Computed values

crystal & space group & functional & remark & bulk-to-shear modulus ratio & longitudinal sound velocity [km s⁻¹] & transverse sound velocity [km s⁻¹] & Debye velocity [km s⁻¹] & Debye temperature θ$_D$ [K] & minimum lattice thermal conductivity κ$_{min}$ [W/m·K] & measured \\
\hline
Y2NiRu & Fm-3m & r2SCAN & metallic, and in good metals electrons carry most of the heat & 2.06 & 4.79 & 2.60 & 2.90 & 321 & 0.77 & - \\
B2 YbZn & Pm-3m & r2SCAN & metallic, and in good metals electrons carry most of the heat & 1.51 & 3.23 & 1.91 & 2.12 & 224 & 0.50 & - \\
rhombohedral ZnCu$_2$NiSc$_4$ & R-3m & r2SCAN & metallic, and in good metals electrons carry most of the heat & 2.07 & 5.48 & 2.97 & 3.31 & 384 & 0.96 & - \\
orthorhombic CrMoW$_6$ & Cmmm & r2SCAN & metallic, and in good metals electrons carry most of the heat & 1.99 & 5.44 & 2.98 & 3.33 & 398 & 1.0 & - \\
hexagonal SnInSr & P6$_3$/mmc & r2SCAN & metallic, and in good metals electrons carry most of the heat & 1.54 & 3.54 & 2.09 & 2.31 & 218 & 0.43 & - \\
SrNi4GeP2 & P4/mmm & r2SCAN & metallic, and in good metals electrons carry most of the heat & 3.42 & 4.88 & 2.24 & 2.52 & 301 & 0.84 & - \\
alpha-sodium disulfide & P-62m & r2SCAN & - & 1.94 & 4.95 & 2.74 & 3.05 & 323 & 0.73 & - \\
orthorhombic Pt$_6$Pd$_5$Nb & Immm & r2SCAN & metallic, and in good metals electrons carry most of the heat & 3.13 & 4.50 & 2.13 & 2.40 & 288 & 0.79 & - \\
4H-aluminum nitride & - & r2SCAN & - & 1.58 & 10.9 & 6.38 & 7.07 & 964 & 2.8 & AlN (wurtzite, P63mc): longitudinal speed of sound 10.127 km/s, transverse speed of sound 6333 m/s, Debye temperature 950 K (0 K, calorimetric) \\
hexagonal SnPtTm & P-62m & r2SCAN & metallic, and in good metals electrons carry most of the heat & 2.03 & 4.04 & 2.20 & 2.45 & 265 & 0.62 & - \\
monoclinic AlPd$_8$V$_2$ & C2/m & r2SCAN & metallic, and in good metals electrons carry most of the heat & 2.97 & 5.00 & 2.41 & 2.71 & 330 & 0.91 & - \\
orthorhombic La2CoO4 & Cmce & r2SCAN+U & - & 2.16 & 5.65 & 3.02 & 3.38 & 418 & 1.1 & - \\